Simulation summary

| compound | symmetry | case | functional | remark | result |
|---|---|---|---|---|---|
| AgAl$_3$ | P$\bar{6}$m2, #187 | (11$\bar{2}$0) surface, 4.3 Å thick film | PBEsol | - | avg. NN distance r$_{NN}$ 2.651 Å; extent of the slab's atomic coordinates along the surface normal 2.875 Å; closest atom–atom distance 2.633 Å |
| half-Heusler YNiBi | - | (110) surface, 6.8 Å thick film | HSE06 | doubtful: the step to a band edge, which was taken from another method's bands, may not hold here | electron work function 3.66 eV |
| NbNO | I4$_1$md, #109 | (100) surface, 3.9 Å thick film | SevenNet-l3i5 (machine-learned potential) | - | specific surface energy 0.48 J/m^2 |
| HgLi$_3$ | Fm$\bar{3}$m, #225 | (110) surface, 6.9 Å thick film | PBE | - | avg. NN distance r$_{NN}$ 2.760 Å; extent of the slab's atomic coordinates along the surface normal 4.671 Å; closest atom–atom distance 2.713 Å |
| ordered Sn$_{0.5}$Ge$_{0.5}$Se$_2$ | - | In atom occupying a Ge lattice site in a sheet, 25% In substitution | LDA | doubtful | M$_{tot}$ per cell 0.243 Bohr magnetons; highest spin magnetic moment among all atomic sites 0.020 Bohr magnetons |
| GeSi3 | P2/m | P substituting for Si (next to 1 Ge and 3 Si), 1 in 24 | LDA | - | calculated largest spacing between adjacent energy levels near the Fermi level 0.364 eV; calculated HOMO-LUMO gap 0.000 eV |
| D03 Fe$_3$Ga | Fm$\bar{3}$m, #225 | (110) surface, 4.0 Å thick film | PBEsol | - | electron work function 4.65 eV |
| ordered Si$_{0.5}$Sn$_{0.5}$ | Cm, #8 | (010) surface, 8.4 Å slab, dangling bonds saturated with H | PBE | - | electron affinity χ 3.57 eV |